Calculated properties

[PBE+D4] Al1 I8 Mg2 Tl1 in Cmmm (remark: doubtful: it includes the strain energy of another functional's geometry): formation energy = -1.01 eV/atom
[DFT (PBE)] Ba2 O6 Pb1 Ti1 in Fm-3m (remark: doubtful: it includes the strain energy of another functional's geometry): formation energy = -2.42 eV/atom
[PET-MAD-S 1.6 (machine-learned potential)] ordered LiTa0.5Nb0.5NCl in P-6m2 (remark: doubtful: it includes the strain energy of another functional's geometry): formation energy = -1.03 eV/atom
[DFT (PBE)] Cu2 In1 O4 Sc1 in P-3m1: formation energy = -1.74 eV/atom
[DFT (PBEsol)] PdPt2Ni2 in Imm2: formation energy = 0.00 eV/atom
[r2SCAN meta-GGA] C1 Hf2 N1 Ti4 in P-3m1: formation energy = -0.76 eV/atom
[LAK] Mo2 Ta1 Ti1 in Pmmm (remark: doubtful: it includes the strain energy of another functional's geometry): formation energy = 0.02 eV/atom
[MACE-MPA-0 (machine-learned potential)] Al2 Mg1 O6 Zr1 in Pmma, ordering with Pmma symmetry, 33% of pairs unlike: formation energy = -3.07 eV/atom
[DFT (PBE)] ordered Sn0.25Si0.75O2 in P2/m: formation energy = -2.26 eV/atom
[DFT (PBE)] ordered VSSe0.5Te0.5, ultrathin sheet: formation energy = -0.69 eV/atom
[DFT (PBEsol)] Al1 As4 In6 Sb3 in R3m: formation energy = -0.15 eV/atom
[DFT-LDA] Pb6 S1 Se2 Te3 in C2 (remark: doubtful: it includes the strain energy of another functional's geometry): formation energy = -0.40 eV/atom
[MACE-MPA-0 (machine-learned potential)] Ba3ZrTi2O9 in Cmmm: formation energy = -3.26 eV/atom
[r2SCAN+D3(BJ)-ATM] Ca1 Cd2 Mg2 O6 Zn1 in Cm: formation energy = -2.11 eV/atom
[DFT (PBEsol)] N7 Ti6 Zr1 in C2/m: formation energy = -1.94 eV/atom
[DFT (PBE)] MoAs (molybdenum monoarsenide) in P63/mmc (remark: doubtful): formation energy = -0.19 eV/atom
[DFT (PBEsol)] Al1 As4 B1 In2 in Cm: formation energy = -0.01 eV/atom
[DFT (PBEsol)] ScBAs2 in P3m1: formation energy = -0.07 eV/atom
[AM05] Al3 As1 Sb2 in P-4m2 (remark: doubtful: it includes the strain energy of another functional's geometry): formation energy = -0.18 eV/atom
[DFT-LDA] LiInPCl in R3m (remark: doubtful: it includes the strain energy of another functional's geometry): formation energy = -0.85 eV/atom
[MACE-MPA-0 (machine-learned potential)] cubic perovskite lanthanum titanium trioxide: formation energy = -3.34 eV/atom
[revPBE] Pb2SiC2 in R3m (remark: doubtful: it includes the strain energy of another functional's geometry): formation energy = 1.35 eV/atom
[DFT (PBE)] AsGaAl2N4 in Pm (remark: doubtful: it includes the strain energy of another functional's geometry): formation energy = -0.48 eV/atom
[PET-OMat-S (machine-learned potential)] Fe1 Ta1 Te4 in P2/m (remark: doubtful: it includes the strain energy of another functional's geometry): formation energy = -0.16 eV/atom